At the hybrid DFT (HSE06) level, Ge on Al's site next to Sc on Al's site in wurtzite AlN [P63mc] (charge 0, spin 1/2, about C1 symmetry, nucleus: Al with 4 N at 1.88 to 1.90 Å, 5.23 Å from the atom with the most spin) (remark: this charge is never the stable one; rough, as it's sensitive to the k-mesh; the isotropic part lacks core polarization) shows an isotropic component of the aluminum-27 hyperfine interaction of 17.3 MHz and a b(²⁷Al) = (A_∥ − A_iso)/2 of 0.66 MHz.
According to hybrid DFT (HSE06), Pt on Al's site in alpha-Al2O3 [R-3c] (charge -1, spin 1, about C3 symmetry, nucleus: Al with 6 O at 1.89 to 1.95 Å, 2.71 Å from the atom with the most spin) (remark: the isotropic part lacks core polarization) has an isotropic component of the aluminum-27 hyperfine interaction of -3.27 MHz and a b(²⁷Al) = (A_∥ − A_iso)/2 of 0.66 MHz.